Computed values

Calculations on an O atom (neighbours Ga at 1.78 Å (which has 4 O), Zn at 1.93 Å (4 O), In at 2.21 Å (5 O); 4.03 Å from the defect) at an O vacancy holding one H (charge 0; as H on metal; the missing O was bonded to 1 In, 1 Ga and 2 Zn; nearest metals Ga at 1.8 Å, Zn at 2.1 Å, In at 2.4 Å, Zn at 2.6 Å and Ga at 2.6 Å) in amorphous InGaZnO₄ generated with a cooling rate of 270 K/ps with r²SCAN (remark: a learned potential made the glass; this form is never the stable one in HSE06) yield a Ns↑ − Ns↓ in the atom's PAW sphere of 0.003 electrons and a p-orbital spin population in the atom's PAW sphere of 0.055 electrons.

Calculations on an O atom (bonded to 3 In and 1 Ga; 3.86 Å from the defect) at interstitial H (charge -1; as H on metal; nearest metals Ga at 1.8 Å, In at 2.0 Å, Zn at 2.4 Å, In at 2.5 Å and Ga at 2.8 Å) in amorphous mixed oxide of indium, gallium and zinc in the atomic proportions 3:2:1 with LAK on r2SCAN geometries (remark: such values missed their lab check; a learned potential made the glass; usually not the lowest form at this charge; includes a lasting rearrangement of the glass) yield a ¹⁷O QCC (C_Q) of 1.75 MHz.

Calculations on an O atom (bonded to 3 Ga; 3.31 Å from the defect) (the lower in coupling of 2 such) at an O vacancy holding one H (charge -1; as H on metal; the missing O was bonded to 3 Ga; nearest metals Ga at 1.7 Å, Ga at 1.9 Å, Ga at 2.3 Å, Ga at 3.4 Å and Ga at 3.6 Å) in amorphous Ga₂O₃ with r²SCAN (remark: such values missed their lab check; a learned potential made the glass; metals trap two of the electrons, and in HSE06 such forms are almost never as stable as charge +1) yield a ¹⁷O QCC (C_Q) of 5.29 MHz and a ηQ of 0.53.

Calculations on aqueous-phase [Hf(C₆H₄O₂)(OH)₃(H₂O)]− (distorted octahedral, singlet, ligand bound by 2 phenolic O; ligand, in any protonation state: catecholate) with ωB97M-V/SMD//B3LYP-D4 with no outer waters yield a lowest Wiberg bond order from Hf to the ligand's phenolic O of 0.53, a highest Wiberg bond order from Hf to the ligand's phenolic O of 0.55, a lowest Hf–OH WBI of 0.76, a maximum Hf–OH Wiberg bond index of 0.80 and a hafnium–water Wiberg bond order (WBO) of 0.26.

Calculations on (benzene)(1,3-cyclohexadiene)ruthenium adsorbed on α-cristobalite SiO2(101) with 2.4 OSiMe3 and 2.4 OH per nm² (coverage 0.61 per nm², intact) with RPBE-D3//r2SCAN+rVV10 (remark: not checked against measurements; one of several forms of this termination) yield an energy of adsorption, negative when adsorption is favorable of -0.57 eV.

Calculations on a Bᵢ center in body-centered cubic columbium (in the lowest form on its migration path) with RPBE (remark: the same calculation in PBEsol missed its lab check) yield a lowest eigenvalue of the elastic dipole tensor (positive for lattice expansion) of 8.9 eV, a P2, elastic dipole tensor eigenvalue with P1 ≤ P2 ≤ P3 (positive for expansion) of 8.9 eV and a largest principal value of the elastic dipole tensor (positive for lattice expansion) of 16.2 eV.

With rev-vdW-DF2, we obtain for Al(Me-amd) adsorbed on Ni(111) (Me-amd: N,N'-dimethylacetamidinate) a Bader charge on the adsorbate (net) of 1.16 e, an adsorption-induced work function shift Δφ for a surface area of 0.85 nm² per adsorbate of -1.92 eV and a wavenumber of the stiffest harmonic adsorbate mode of 3053 cm-1.

Calculations on the reaction 1/2 O2(g) → O(surface) on O adsorbed on clean Al(110), coverage 2.2 nm⁻² (0.90 nm² cell) with rev-vdW-DF2//r2SCAN+rVV10 (remark: r2SCAN+rVV10 missed its lab check) yield an integral reaction energy at this coverage, averaged from zero coverage of -4.18 eV and an avg. reaction energy, initial coverage 1.1 nm⁻², final coverage as stated of -4.26 eV.

With HSE06, we obtain for Mg on Si's site next to a vacancy of N in beta-Si3N4 (P63/m) (charge -2, spin 1/2, on the N site with 3 Si at a mean 1.73 Å, about Cs symmetry, nucleus: Mg with 3 N at 1.99 to 2.00 Å, part of the defect, 2.72 Å from the atom with the most spin) (remark: the isotropic part lacks core polarization) a ²⁵Mg principal hyperfine coupling constant of smallest magnitude of -0.49 MHz, a magnesium-25 hyperfine interaction along the principal axis of second-strongest coupling of 2.40 MHz and a magnesium-25 hyperfine interaction along the principal axis of strongest coupling of 3.15 MHz.

With ωB97M-V//ωB97X-D3(BJ), we obtain for the gas-phase dissociation IrCp(thf)⁻ (in loosely held pieces) → Ir(thf)⁻ (as loosely held pieces) + Cp (thf: tetrahydrofuran) (remark: not checked against measurements; a ground state's spin is unsure) a reaction energy for dissociation at 0 K of 2.54 eV.

Calculations on the band of the bend of GeH bonded to three Ge (6 modes per cell) at the reacting site before the step O-H* + HfCl4 → O-HfCl3* + HCl on OH/H-terminated Ge(100)-(2×1) (one of each per dimer, all OH on the same side of the dimer row) (1.3 nm² cell) with rev-vdW-DF2 (remark: not checked against measurements) yield an infrared intensity per cell for polarization perpendicular to the surface of 1.9 km/mol.

Calculations on the reaction Cu(hfac)(vtms)* + H* → Cu(vtms)* + Hhfac* on Al-terminated θ-CuAl2(001) (Hhfac: hexafluoroacetylacetone (enol), hfac: hexafluoroacetylacetonate, vtms: vinyltrimethylsilane, SiC5H12) with optB88-vdW//rev-vdW-DF2 (remark: the same calculation in rev-vdW-DF2 missed its lab check; only an estimate, as no saddle converged) yield an activation energy Ea (reference: reactants adsorbed separately) of 0.98 eV.

Calculations on the dissociation of Ta(NH₂)Cl₃* into Ta(NH₂)Cl₂* and Cl* on N-terminated ε-TaN(101̄1) with harmonic transition-state theory on RPBE//rev-vdW-DF2 (remark: no saddle was found on the path) yield a log10(kf/s⁻¹) at 200 °C of 13.0, a log10(kf/s⁻¹) at 300 °C of 13.1, a log10(kf/s⁻¹) at 400 °C of 13.1 and a lg(k_rev/s⁻¹) at 300 °C, site-normalised, unit coverages of 6.3.

Calculations on gaseous GeMe3(OAc) (name: (acetato)trimethylgermane) with PBE0-D3(BJ)//ωB97X-D3(BJ) (remark: not checked against measurements) yield a vertical ionization energy of 9.64 eV and an adiabatic ionization potential of 8.69 eV.

Calculations on an In atom (bonded to 5 O at 2.05 to 2.59 Å) in amorphous In-Zn oxide (In:Zn = 1:1) (defect-free, quenched sample 2) with r²SCAN (remark: such values missed their lab check, which had only other elements; a learned potential made the glass) yield a ¹¹⁵In quadrupolar coupling constant C_Q of -202 MHz and a ηQ of 0.76.

With scalar-relativistic r2SCAN, we obtain for an isolated pair of neutral He and Sr atoms (lowest electronic state found, classical scattering by the repulsive part of the potential, Sr striking He at rest, by laboratory energy) (remark: not checked against measurements) a nuclear stopping cross-section Sn(E) at E = 2289 eV of 326 eV Å², a nuclear stopping cross-section Sn(E) at E = 6867 eV of 465 eV Å², a nuclear stopping cross-section Sn(E) at E = 22891 eV of 571 eV Å² and a nuclear stopping cross-section Sn(E) at E = 68672 eV of 589 eV Å².

With ωB97M(2)//PBE0-D3(BJ), we obtain for the gas-phase reaction [Ga(OEt)]2 → 2 Ga(OEt) (remark: not checked against measurements) a heat of dissociation at 298 K of 125.6 kJ mol⁻¹.

Calculations on N at the fcc Rh Σ9 (114)[11̄0] symmetric tilt GB (one solute atom per 1.23 nm²) with r²SCAN (remark: only its sign was checked against measurements; the host has moments that may be an artifact; the fracture surfaces are metastable) yield a Rice-Wang change in cleavage work per impurity atom (negative when embrittling), impurity at its minimum-energy site on either cleaved surface of -1.25 eV and a solute-induced change in work of separation, with the solute at its most stable site on either fracture surface of -0.16 J m-2.

Calculations on the reaction SiClF* → SiF* + Cl* on Si-terminated NbSi2(10-12) with rev-vdW-DF2 yield a length of the breaking Si-Cl bond in the transition state of 2.38 Å, a rigid-slab imaginary frequency at the first-order saddle point, given as a positive number of 47 cm-1, a net Bader charge of the adsorbate at the transition state of -0.60 e and a zero-point energy contribution to the forward activation barrier of -0.02 eV.

With B2GP-PLYP-D3(BJ)//ωB97X-D3(BJ), we obtain for the gas-phase dissociative ionization e⁻ + MoCp2Br → MoCpBr⁺ + Cp + 2 e⁻ (remark: not checked against measurements) a thermochemical threshold Eth(0 K) of 10.47 eV.

With r2SCAN+rVV10, we obtain for Be and Si co-doped wurtzite AlN (4.17% and 4.17% of cation sites, respectively) (stress-free, one quasi-random Al44Be2Si2N48 cell) a crystal density of 3.276 g/cm3, an effective polar phonon frequency perpendicular to the c axis of 674 cm-1 and an effective polar phonon frequency for E ∥ c of 620 cm-1.

With DD-RSH-CAM, we obtain for a S_O center in polar orthorhombic zirconium(IV) oxide (on the 4a site with 3 Zr + 1 O neighbours at a mean 2.23 Å) a (+4/+2) thermodynamic transition level above the valence band edge of 2.16 eV, a (+4/+2) thermodynamic transition level below the conduction band edge of 4.31 eV, a (+2/0) thermodynamic transition level above the valence band edge of 2.68 eV, a (+2/0) thermodynamic transition level below the conduction band edge of 3.79 eV, a (0/−1) thermodynamic transition level above the valence band edge of 5.74 eV and a (0/−1) thermodynamic transition level below the conduction band edge of 0.73 eV.

With PBEsol + a wind-force scattering model, we obtain for a single Re self-diffusion hop by the vacancy mechanism in Re-Al compound Re₂Al (I4/mmm) (2.98 Å jump with fractional vector -1, 0, 0) (remark: the same calculation in r2SCAN missed its lab check; its sign is often wrong in transition metals) an electromigration wind-force coefficient K, Z*_wind × ρ, with j parallel to the jump vector (negative = force in the direction of electron flow) of -164 uOhm cm.

With r²SCAN, we obtain for a F_O center in hafnium(IV) silicate (I4₁/amd) (charge +1, Cs symmetry, local vibrational mode: the only one, mainly a stretch of Si-F, in a phonon gap) (remark: may lie within the host's longitudinal optical band) a mode kinetic energy fraction on the defect F of 0.40, a fraction of the mode's kinetic energy on a Si atom 1.68 Å from the defect's F atom of 0.29 and a tilt of the defect F atom's oscillation direction away from the c-axis of 61 deg.

With rev-vdW-DF2, we obtain for the band of the O-H stretch of hydrogen-bonded OH bonded to two Hf (the higher in wavenumber of 2 such; one mode per cell) at the reacting site after the step O-H* + HfCl4 → O-HfCl3* + HCl on hydroxylated m-HfO₂(001) with 7.6 bridging OH/nm² (1.1 nm² cell) (remark: the product may have lower forms) an average length of the stretching bonds of 0.990 Å.

Calculations on an O atom (bonded to 3 In; 3.98 Å from the defect) at an O vacancy (charge +2; the missing O was bonded to 3 In and 1 Zn; nearest metals Zn at 2.1 Å, In at 2.5 Å, In at 2.8 Å, In at 2.9 Å and Zn at 3.2 Å) in amorphous In-Ga-Zn oxide (In:Ga:Zn = 5:1:3) with r²SCAN (remark: not checked against measurements; a learned potential made the glass; includes a lasting rearrangement of the glass; without the cell's charged background, about 0.2 eV higher per unit of positive charge; with the core hole its sign may differ) yield an initial-state contribution to the O 1s binding energy shift from the average over O atoms in the defect-free film of -0.34 eV and a defect-induced initial-state shift in the O 1s binding energy of the same atom of -0.11 eV.

Calculations on gaseous IrI2 with PBE0-D3(BJ) (remark: spin-orbit coupling is treated only roughly) yield a r(Ir-I) between the central atom and the ligand of 2.481 Å, an intrinsic atomic orbital (IAO) charge of the central Ir atom of 0.44 e and a Q_Bader of the central Ir of 0.33 e.

With optB88-vdW//r2SCAN+rVV10, we obtain for MoO2Cl2 adsorbed on a full inhibitor layer of acetic acid (bound by AcOH → C2H3O2* + ½ H2; 7.4 per nm²) on clean W(110) (1.48 nm² cell) (remark: not checked against measurements; the adsorbed precursor is ionized, so this holds only at about one per cell) a molecular ΔE_ads (negative for binding) of -0.87 eV.

With r2SCAN+rVV10, we obtain for SiMe3(NHSiMe3) adsorbed on bare Ir(111) (coverage 0.98 per nm², intact) (remark: this method missed its lab check; at best metastable, as a reacted form is lower in r2SCAN+rVV10) an energy of adsorption, negative when adsorption is favorable of -0.98 eV.

Calculations on the reaction [C5H7O2]* + MoO2Br2 → Br* + [C5H7O2]MoO2Br* at a full inhibitor layer of acetylacetone (enol) (bound by Hacac → C5H7O2* + ½ H2; 3.3 per nm²) on clean Mo(110) (1.54 nm² cell) with r2SCAN+rVV10 (remark: not checked against measurements) yield a reaction energy to the adsorbed products, relative to the separated reactants of -0.27 eV.

Calculations on the reaction O-H* + MoO2Cl2 → O-MoO2Cl* + HCl at a full inhibitor layer of trimethoxy(propyl)silane (bound by Si(nPr)(OMe)3 + H* → SiC5H13O2* + CH4O; 2.0 per nm²) on OH-terminated amorphous TiO₂ (4.1 OH nm⁻²) (1.46 nm² cell) with HSE06-D3(BJ)//r2SCAN+rVV10 (remark: not checked against measurements; from a constrained structure, not a true saddle; one patch of a glass that a learned potential made; the products lie above the transition state) yield a transition-state level, with the zero of energy at the separated reactants of -0.91 eV and a ΔE‡ shift of the TS level by the inhibitor (inhibited − uninhibited, best site on each) of 0.16 eV.

Calculations on Cl at the (101̄2)[12̄10] symmetric tilt grain boundary in hcp Ru (substituting for Ru, 2.92 solute atoms per nm²) with r2SCAN + Landauer transport (remark: this method missed its lab check on pure metals' clean boundaries; may not be converged) yield a solute-induced increase in specific grain boundary resistance of 0.118 fΩ m², an AR of 0.662 fΩ m², an electron reflection coefficient R (mean) of 53.5 % and an area-normalized Landauer conductance of 0.8082 ×10¹⁵ S/m².